{"formula": "slab model of the monoclinic HfO2 (-111) surface (P21/c, free-standing, 6 cation layers)", "case": "2 H2O on each face, 2 Y_Hf + 1 V_O per 44 Å² cell, dopants in the surface cation layer", "xc": "r²SCAN+rVV10", "remark": "not checked against measurements; includes a lasting rearrangement of the host", "avg. effective CN of Y": 6.25, "average Y–ligand distance in the first coordination shell [Å]": 2.280, "avg. Y partial charge (Bader) [e]": 2.25, "minimum Y–Y separation [Å]": 3.58, "minimum Y–oxygen vacancy separation [Å]": 3.63, "mean change of the bond vectors well away from the dopants [Å]": 0.00}